Simulation summary

Compound & Symmetry & Case & Theory & Work function [eV] \\
\hline
tetragonal VNbB & I4/mmm & (100)-oriented surface, 8.2 Å thick film & GGA-PBEsol & 4.0 \\